Simulation summary

At the r2SCAN level, the (10-14) facet of trigonal Ti2C (R-3m, rhombohedral) shows a work function of 3.85 eV.
At the r2SCAN+rVV10 level, Cu2WTe4 (I-42m) shows a calculated band gap of 0.77 eV.
At the G0W0 with spin-orbit coupling level, SrB2O4 (Pbca, orthorhombic) shows a calculated band gap of 8.25 eV.
At the HSE06, of the electrons alone, at long wavelengths level, Cu2Ti3Nb2O12 (P-1) shows a refractive index of 2.223 and a birefringence of 0.135.
At the a learned potential, quasi-harmonic to first order, on a structure that the potential relaxed and DFT didn't level, Mg6Ni16As7 (Fm-3m, cubic) shows a mean linear thermal expansion at 300 K by a learned potential of 14.8 10⁻⁶/K, a mean linear thermal expansion from 300 to 1000 K by a learned potential of 15.6 10⁻⁶/K, a mean Grüneisen parameter at 300 K by a learned potential of 2.10, a thermal pressure coefficient at 300 K by a learned potential of 6.22 MPa/K, a thermal expansion along a at 300 K by a learned potential of 14.8 10⁻⁶/K and a thermal expansion along b at 300 K by a learned potential of 14.8 10⁻⁶/K.
According to HSE06, BaSr3Er2Nb2O12 (Cm) (remark: 4f levels left out) has a calculated band gap of 4.78 eV.
According to r2SCAN+rVV10, Zr3Ag (Fm-3m, cubic) has a shear modulus of 22.4 GPa and a Young's modulus of 62.2 GPa.
According to GW (G0W0@r2SCAN), Ti2PoO6 (Pbcn, orthorhombic) (start: r²SCAN) has a calculated band gap of 4.04 eV.